Compound  Case  Theory  Remark  Result
Si0.5Ge0.5(100)-(2×1), with one H on each dimer atom  etch step (*Ge)2(*SiH)GeH + Cl2(g) → (*Ge)2GeHCl + *SiHCl (Cl2 breaking the Ge-Si dimer bond), periodic surface cell, 1.22 nm² in area  r2SCAN+rVV10  one random arrangement of the alloy  Ge-Cl distance at the transition state (a bond that the reaction forms) 2.73 Å; Si-Cl distance at the transition state (a bond that the reaction forms) 4.67 Å; Cl-Cl distance at the transition state (a bond that the reaction breaks) 2.26 Å; Ge-Si distance at the transition state (a bond that the reaction breaks) 2.71 Å; lower bound on the transition state's imaginary frequency 120 cm-1
Ge(110), with one H on each top Ge atom  etch step (*Ge)(*GeH)2GeH + HCl(g) → (*Ge)(*GeH)2GeCl + H2(g) (HCl replacing H), 1.36 nm² cell  r2SCAN+rVV10  -  Ge-Cl distance at the transition state (a bond that the reaction forms) 2.89 Å; H-H distance at the transition state (a bond that the reaction forms) 0.87 Å; Cl-H distance at the transition state (a bond that the reaction breaks) 1.77 Å; Ge-H distance at the transition state (a bond that the reaction breaks) 1.91 Å; lower bound on the transition state's imaginary frequency 795 cm-1